According to r²SCAN, Engel's salt (KMgH9C2O10) has a B0 of 37 GPa.